GaN3H9F3 (#14) by HSE06 -> calculated least direct gap 7.06 eV